DFT results

Calculations on triclinic FeH$_{10}$N$_4$O$_8$S$_2$ (P$\bar{1}$) with r²SCAN+U+rVV10 yield a Fe root mean square displacement (1D RMSD) at 298 K of 0.098 Å and a S root mean square displacement (1D RMSD) at 298 K of 0.093 Å.

With r²SCAN with spin–orbit coupling, we obtain for FeCo3Al2 (P4/mmm) a MAE per unit volume of -0.13 MJ/m³ and a MCA energy of -0.019 meV per magnetic atom.

Calculations on Ir-193 Moessbauer spectrometry of cubic IrMgNd$_4$ (F$\bar{4}$3m) with r2SCAN yield a quadrupole splitting ΔE$_Q$ of Ir of 4.11 mm/s, a V$_{zz}$(Ir) of 26.6 ×10²¹ V/m² and a η of the EFG at Ir of 0.00.

Calculations on trigonal Cl$_6$ErInPb (P$\bar{3}$1c) with HSE06 (remark: 4f levels left out) yield a computed SOC-corrected band gap of 3.62 eV and a computed minimum direct band gap with spin-orbit coupling of 3.67 eV.

Calculations on hexagonal Hf$_2$IrTi$_3$ (P6$_3$/mmc) with r2SCAN yield a V$_{zz}$(Hf) of -0.99 ×10²¹ V/m², a modulus of the hafnium nuclear quadrupole coupling e²Qq/h of 80.4 MHz and a position of the highest-frequency peak in the hafnium NQR spectrum of 17.2 MHz.

Calculations on conduction electrons in cubic B$_3$Ba$_4$N$_6$Na (Im$\bar{3}$m) with HSE06 with spin–orbit coupling yield a peak relaxation-time-normalized power factor at 300 K with S at least 100 μV K⁻¹ in absolute value of 4.0 ×10¹⁰ W/(m K² s) and a peak relaxation-time-normalized power factor at 600 K with S at least 100 μV K⁻¹ in absolute value of 35 ×10¹⁰ W/(m K² s).

With r²SCAN+U, we obtain for triclinic Na$_2$Ni(SeO$_4$)$_2$·2H$_2$O (P$\bar{1}$) (at 300 kelvin) a median velocity of phonons carrying heat along the worst-conducting direction of 1.7 km s⁻¹ and a median phonon lifetime (heat-carrying modes, minimum-κ direction) of 4.6 ps.

Calculations on interstitial Se in Sr6SeS5 (C2/m) with DD-RSH-CAM yield a (2+/1+) level relative to the valence band maximum of 0.41 eV, a (2+/1+) level's depth below the conduction band minimum of 3.74 eV, a (1+/0) level relative to the valence band maximum of 0.69 eV, a (1+/0) level's depth below the conduction band minimum of 3.45 eV, a (0/2−) level relative to the valence band maximum of 3.85 eV and a (0/2−) level's depth below the conduction band minimum of 0.30 eV.

Calculations on V7Au (I4/mmm) with r2SCAN yield a V$_{zz}$(Au) of 2.63 ×10²¹ V/m², a η of the EFG at Au of 0.00, a modulus of the gold nuclear quadrupole coupling e²Qq/h of 34.7 MHz and a position of the highest-frequency peak in the gold NQR spectrum of 17.4 MHz.

Calculations on tetragonal AuIr$_3$Si$_4$Y$_2$ (P$\bar{4}$m2) with r2SCAN yield a V$_{zz}$(Au) of 8.73 ×10²¹ V/m², a η of the EFG at Au of 0.00, a modulus of the gold nuclear quadrupole coupling e²Qq/h of 116 MHz and a position of the highest-frequency peak in the gold NQR spectrum of 57.8 MHz.

Calculations on orthorhombic CoFeNiTi (Pmmm) with r²SCAN with spin–orbit coupling yield a MAE per unit volume of 0.25 MJ/m³, a MCA energy of 0.037 meV per magnetic atom, a μ₀H_K of 0.91 T, a hardness parameter κ of 0.81 and a theoretical limit of the magnetic energy product (BH)_max of 96 kJ/m³.

With r2SCAN, we obtain for orthorhombic BiO$_4$Ta (Pnna) an electron effective mass including polaronic renormalisation of 2.0 m_0 and a polaron effective mass m$_p$* (holes) of 10 m_0.

Calculations on rhombohedral IrNa$_2$O$_6$Te (R3) with r2SCAN yield a magnitude of the Ir spin magnetic moment with spin-orbit coupling of 0.32 μ_B and a total spin mag. moment incl. SO coupling of 0.48 μB per formula unit.

Calculations on tetragonal AuCa$_5$Pd$_2$ (I4/mcm) with r2SCAN yield a V$_{zz}$(Au) of -13.7 ×10²¹ V/m² and a η of the EFG at Au of 0.00.

Calculations on orthorhombic Mg$_2$Pd$_5$Pt (Pbam) with r2SCAN yield a V$_{zz}$(Pt) of -8.23 ×10²¹ V/m² and a η of the EFG at Pt of 0.16.

Calculations on hexagonal CrRh$_6$W (P$\bar{6}$m2) with r²SCAN with spin–orbit coupling yield a m$_L$(Cr) with spins along the c direction of 0.021 μ_B and an orbital contribution to the Cr magnetic moment with spins oriented along the a axis of 0.006 μ_B.

Calculations on Au-197 Moessbauer spectrometry of triclinic AuF$_5$Pd (P$\bar{1}$) with r2SCAN yield a quadrupole splitting ΔE$_Q$ of Au of -1.87 mm/s, a V$_{zz}$(Au) of -17.6 ×10²¹ V/m² and a η of the EFG at Au of 0.10.

Calculations on monoclinic Au$_2$InNiO$_6$ (C2/c) with r²SCAN+U yield a modulus of the gold nuclear quadrupole coupling e²Qq/h of 119 MHz and a position of the highest-frequency peak in the gold NQR spectrum of 67.0 MHz.

With r2SCAN, we obtain for hexagonal Au$_3$Ba$_2$Mg$_6$ (P$\bar{6}$2m) a V$_{zz}$(Au) of -14.9 ×10²¹ V/m², a η of the EFG at Au of 0.76, a modulus of the gold nuclear quadrupole coupling e²Qq/h of 198 MHz and a position of the highest-frequency peak in the gold NQR spectrum of 108 MHz.

Calculations on orthorhombic Co$_3$La (Pmmn) with r²SCAN with spin–orbit coupling yield a MAE per unit volume of 0.14 MJ/m³ and a MCA energy of 0.021 meV per magnetic atom.

With r2SCAN, we obtain for Y2RhIrB2N2 (P-4m2) a modulus of the iridium nuclear quadrupole coupling e²Qq/h of 817 MHz, a position of the highest-frequency peak in the iridium NQR spectrum of 408 MHz, a V$_{zz}$(B) of -1.04 ×10²¹ V/m², a modulus of the boron nuclear quadrupole coupling e²Qq/h of 1.02 MHz and a position of the highest-frequency peak in the boron NQR spectrum of 0.515 MHz.

Calculations on hexagonal CuMg$_3$PdPtY$_3$ (P$\bar{6}$) with r2SCAN yield a V$_{zz}$(Pt) of 24.1 ×10²¹ V/m² and a η of the EFG at Pt of 0.00.

Calculations on Ca on Li's site in beta-Li3PO4 (Pmn21) (site 2a at 0 0.16 0, in the growth that favours it most) with r²SCAN with HSE06 band edges yield a formation energy with the Fermi level at midgap of 0.67 eV.

Calculations on triclinic C$_{28}$H$_{24}$CoN$_4$O$_{10}$ (P$\bar{1}$) with r²SCAN+rVV10 shifted to the HSE06 gap yield a ν$_d$ of 12.